First-principles data

Ge3N4 (space group P31c, no. 159), V(Ge), site 6c at 0.09 0.83 0.3, in equilibrium with the phases into which the crystal would decompose
functional: r²SCAN with HSE06 band edges
remark: further charges may be stable
defect formation energy at mid-gap: 6.55 eV

Si, Bi(Si)-Cl(i) associate
functional: hybrid DFT (HSE06)
remark: Bi_Si–Cl_i(+2) is lower with its parts further apart; shallow levels aren't counted
highest stable charge state q_max: 2 e

MoCu2Se4 (space group P-42m, no. 111), Mn(Cu)
functional: r²SCAN+rVV10 with HSE06 band edges
no-phonon line energy for hole trapping by the defect in charge state -1: 1.14 eV
reorganization energy for hole capture by the q = -1 defect: 0.06 eV
Eem (radiative h⁺ capture, initial charge -1): 1.08 eV
FWHM at 300 K of the luminescence from hole capture by a centre of charge -1: 0.13 eV

La2Si2O7 (space group P1), Fe on La's site, site 1a at 0.06 0.53 0.48
functional: r²SCAN with HSE06 band edges
remark: further charges may be stable
ε(1−/0) − Ev: 2.76 eV
Ec − ε(1−/0): 3.40 eV
ε(2−/1−) − Ev: 5.23 eV
Ec − ε(2−/1−): 0.93 eV

beta-GeSe2 (space group P21/c), Ge on Se's site, site 4e at 0.17 0.02 0.19
functional: hybrid DFT (HSE06)
ε(0/2+) − Ev: 0.57 eV
Ec − ε(0/2+): 1.95 eV
ε(1−/0) − Ev: 1.80 eV
Ec − ε(1−/0): 0.72 eV
ε(2−/1−) − Ev: 1.80 eV
Ec − ε(2−/1−): 0.71 eV

MgCN2 (space group P63/mmc), Al on Mg's site
functional: r²SCAN with HSE06 band edges
remark: further charges may be stable
ε(0/1+) − Ev: 3.45 eV
Ec − ε(0/1+): 1.52 eV

SnRb2Cl6 (space group Fm-3m, no. 225), (331) surface, outermost layer 2 Cl (out of RbCl3), subsurface RbCl (out of RbCl3) and Sn, from the bulk band edges
functional: r²SCAN+rVV10
electron affinity: 4.65 eV

CsNi2F6 (space group Fd-3m)
functional: DFT (r2SCAN)
nickel site moment: 1.35 μB
fluorine site moment: 0.03 μB

zircon-type HfSiO4, N(O)-Y(Hf) associate
functional: DFT (r2SCAN)
remark: the host may rearrange around N_O–Y_Hf(+1)
ε(0/1+) − Ev: 0.45 eV

AlAgGe2O6 (space group C2/c, no. 15), O(i), in equilibrium with the phases into which the crystal would decompose
functional: r²SCAN with HSE06 band edges
remark: further charges may be stable
E_f(q = 0, EF = E_VBM): 2.60 eV
E_f(q = -1, EF = E_VBM): 3.10 eV
E_f(q = -2, EF = E_VBM): 5.22 eV

BiInPd2Ti2 (space group I-42d, no. 122), (211) surface, outermost layer half a plane of TiIn, subsurface Pd and TiIn
functional: DFT (r2SCAN)
work function φ: 4.01 eV

RhBa2O4 (space group I4/mmm, no. 139), (110) surface, outermost layer half a plane of O, subsurface Ba2RhO2
functional: DFT (r2SCAN)
work function φ: 4.17 eV